First-principles data

DFT (r2SCAN) predicts that Tb2ThNi2 in C2/m (species: H2) has an energy given off on taking up H2 of 2.35 eV per molecule and a mass that the first step takes up as H2 of 0.30 %. DFT (r2SCAN) predicts that Lu₄Pd₃ in I4/mmm (species: H2) has an energy given off on taking up H2 of 2.19 eV per molecule and a mass that the first step takes up as H2 of 0.20 %.